Calculated properties

| compound | system | method | remark | ALD process window, max. temperature (50–400 °C scanned) [°C] |
|---|---|---|---|---|
| thermal ALD of Ni on the (111) surface of Ni with alternating Ni(Me-amd)2 and O₃ pulses, precursor first | doses: 10 Pa for 2 s then 100 Pa for 10 s, with 5 s purges, Me-amd: N,N'-dimethylacetamidinate | a mean-field microkinetic model on r2SCAN+rVV10//rev-vdW-DF2 (worse than guessing on published processes) | this model missed its lab check; the growth of metal is probably false, as such processes give oxides; the model has no sink for the precursor's carbon, so any that stays limits growth; no sign that the precursor is stable; saturation is unsure, as dense layers rebuild the surface | 400 |
| thermal ALD of Ru on Ru(101̄1) using Ru(acac)3 and O₃ | doses: 10 Pa for 2 s then 100 Pa for 10 s, with 5 s purges, acac: acetylacetonate | a mean-field microkinetic model on rev-vdW-DF2 (worse than guessing on published processes) | this model missed its lab check; the precursor already loosens a ligand as it lands; the model has no sink for the precursor's carbon, so any that stays limits growth; no sign that the precursor is stable; saturation is unsure, as dense layers rebuild the surface; rests on which adsorbates are assumed to crowd each other; the precursor may go on decomposing, so the real window may end far lower; the film may be impure | 400 |